First-principles data

HSE06@PBE gives a neutral Li-on-Ag antisite (8-fold site) in LiAg₃O₂ (Ibam) (calculated in a cell of 24 atoms) a theoretical widest gap in the density of states around E_F of 1.732 eV and a theoretical energy separation between the highest filled and lowest empty states of 1.732 eV.